Computed values

We ran DFT-r2SCAN on the N_O defect near the Al2O3-on-Al0.25Ga0.75N(0001) interface (2.9 Å into amorphous Al2O3 from interface 2 (N face, (000-1), of Al0.25Ga0.75N), site bonded to 3 Al) (remark: one site in one model; not converged with the cell's size; its depth differs with its charge; the same calculation in HSE06 missed its lab check) and found that its +2/0 trap level above the Al0.25Ga0.75N valence band edge is 0.34 eV.
When a nitrogen dangling bond with two Si neighbours and one Ga neighbour plus an added F atom, near the interface of Si3N4 grown on the polar faces of Al0.25Ga0.75N (amorphous Si3N4 on Al0.25Ga0.75N(0001) (metal polarity), interface 1, 1.4 Å into the Si3N4) is calculated with DFT-HSE06 (remark: one site in one model; a lower structure may be missing; the passivant doesn't stay bonded at the defect; the defect moves or rebonds away from this site; a nearby site is lower; a lower state of another sort isn't counted; this method missed its lab check), the 0/-1 trap level above the Al0.25Ga0.75N valence band edge is 1.22 eV.
We ran HISS on an O vacancy near the interface of a SiO2 layer on the polar faces of Al0.25Ga0.75N (5.8 Å into amorphous SiO2 from interface 2 (N face, (000-1), of Al0.25Ga0.75N), site bonded to 2 Si) (remark: one site in one model; a metastable level in HSE06; a nearby site is lower; a lower state of another sort isn't counted; the same calculation in HSE06 missed its lab check) and found that its +1/0 trap level above the Al0.25Ga0.75N valence band edge is 1.60 eV.